Simulation summary

La$_2$Cs$_2$Sb$_2$O [#44] by MACE-MPA-0 (machine-learned potential) -> lowest ω$_{opt}$(Γ) (< 0 if imaginary) -158.7 cm-1
VZrN$_2$ [#166] by MACE-MPA-0 (machine-learned potential) -> lowest ω$_{opt}$(Γ) (< 0 if imaginary) 94.63 cm-1
ZnCd$_3$Se$_2$Te$_2$ [#156], [0001] axis strained uniaxially by -3% by PBE -> lowest ω$_{opt}$(Γ) (< 0 if imaginary) 21.88 cm-1
Sn4CdS5 [I-4m2] by vdW-DF-C09 (remark: doubtful: it relaxed to a cell whose proportions differ from the given one's by over 8%) -> lowest ω$_{opt}$(Γ) (< 0 if imaginary) -71.39 cm-1